Q: What does r2SCAN with HSE06 band edges give for Ti vacancy in PdTiO4 in I41md (in equilibrium with the phases into which the crystal would decompose)?
A: The E_form at the VBM (q = +1) is 3.60 eV, the E_form at the VBM (q = 0) is 4.68 eV, the E_form at the VBM (q = -1) is 5.81 eV, the E_form at the VBM (q = -3) is 8.36 eV and the E_form at the VBM (q = -4) is 9.90 eV.